Calculations on an ordered monolayer of the sulfonic acid C12H26O3S (R-SO3H → RSO3* + ½ H2, R = dodecyl) on pristine Ta(110) (5.21 molecules/nm², 2 per cell) with rev-vdW-DF2 (remark: this kind of calculation missed its lab check; such changes were mostly too negative; its size may be too small, as electrons may leak into the layer) yield a work function change upon coating of -3.11 eV.

With BEEF-vdW on rev-vdW-DF2 geometries, we obtain for an ordered monolayer of the phosphonic acid C11H25O3P (R-PO(OH)2 → RPO3H* + ½ H2, R = undecyl) on bare Al(111) (3.63 molecules per nm², 1 per cell) (remark: this kind of calculation missed its lab check; such changes were mostly too negative; a thicker slab binds a little more weakly) a work function change upon coating of -1.48 eV.

Calculations on an ordered monolayer of the phosphonic acid C12H27O3P (R-PO(OH)2 → RPO3H* + ½ H2, R = dodecyl) on pristine Ru(10-10) (3.49 molecules/nm², 2 per cell) with r²SCAN+rVV10 on rev-vdW-DF2 geometries (remark: this kind of calculation missed its lab check; such changes were mostly too negative) yield a work function change upon coating of -1.21 eV.

With r²SCAN+rVV10 on rev-vdW-DF2 geometries, we obtain for an ordered monolayer of the amine C12H27N (R-NH2 → RNH2*, R = dodecyl) on adsorbate-free θ-phase TaN(0001) with Ta as the top layer (4.48 molecules/nm², 1 per cell) (remark: this kind of calculation missed its lab check; such changes were mostly too negative) a work function change upon coating of -3.05 eV.